crystal; space group; system; theory; median mean free path of heat carriers [nm]; median vg of heat-carrying phonons [km s⁻¹]; thermal-conductivity-weighted median phonon lifetime [ps]
monoclinic ZnSiP; #12; at 600 K; DFT (r2SCAN); 13; 3.4; 3.3